r2SCAN+rVV10 gives the (0001) surface of InAlO2 (R-3m) a γ_surf of 0.79 J/m2.
r2SCAN+D4 gives the (041) surface of TaTe5 (Cmcm) a γ_surf of 0.16 J/m2.
r²SCAN predicts that the ZrPd6Au5(132) surface (Cmmm) has a γ_surf of 1.32 J/m2.
r2SCAN+rVV10 gives the A15 Ta3Sb(211) surface a γ_surf of 2.37 J/m2.
r²SCAN gives the SrCu2Al9(100) surface (I4_1/amd) a γ_surf of 0.87 J/m2.
r²SCAN gives the Ba8Sr7CdTi16O48(001) surface (I4mm) (differently terminated) (remark: may be polar) a γ_surf of 1.05 J/m2.
r²SCAN gives the CeRhSi3(110) surface (I4mm) a γ_surf of 1.39 J/m2.
r2SCAN+rVV10 gives the (001) surface of Tl2Cu2ZrTe4 (C2/m) a γ_surf of 0.27 J/m2.